Calculated properties

ordered TlHgSe1.5S0.5 (P1)
functional: DD-RSH-CAM with spin-orbit coupling
theoretical bandgap: 1.82 eV

Li4HfGeN4 (P21/m)
functional: r2SCAN
theoretical bandgap: 2.69 eV

Fr2GeRnF6 (I4/mmm)
functional: HSE06
theoretical bandgap: 6.71 eV

CuNbI6 (Amm2)
functional: HSE06
theoretical bandgap: 0.55 eV